Calculated properties

Compound & Space group & Theory & Shear modulus [GPa] & Young's modulus E [GPa] \\
\hline
CaGa & Cmcm & r2SCAN & 27 & 66 \\
iron orthotantalate (FeTaO$_{4}$) & I4$_{1}$md, #109 & r2SCAN & 103 & 268 \\
Ba$_{3}$Nb$_{2}$O$_{8}$ & R$\bar{3}$, #148 & r2SCAN & 28 & 75 \\
MgGeF6 & R-3 & r2SCAN+rVV10 & 43 & 93 \\